Formula  Symmetry  Theory  Resistivity times mean free path along worst axis [×10⁻¹⁶ Ω m²]
La$_{2}$GdMg$_{3}$Pt$_{2}$Au  Amm2  DFT-r2SCAN  28.1
Ca4AuInN2  Amm2  DFT-r2SCAN  424
scandium monosilicide  Cmcm  DFT-r2SCAN  26.6
Nb$_{4}$V$_{2}$Ge$_{3}$C$_{3}$  C2/c  DFT-r2SCAN  18.9